DFT results

compound; space group; system; method; calculated band gap E_g [eV]; experimental value
orthorhombic ordered HgS0.75Te0.25; Amm2, no. 38; -; r2SCAN; 0.00; -
Mg8Se5S3; I4/mmm; -; PBEsol+D3(BJ); 1.96; -
B1 BaO; -; +4.5% shear strain between [001] and [110]; PBEsol; 1.83; unstrained BaO (NaCl structure, Fm-3m): band gap = 3.98 eV (2 K, direct, at X)
K2YBiSe4; P2/m; -; HSE06; 2.51; -